DFT results

Crystal, Space group, Case, Theory, Computed lowest direct bandgap [eV]
NaMgP, R-3m, on the lattice of NaMgAs, r2SCANh, 2.343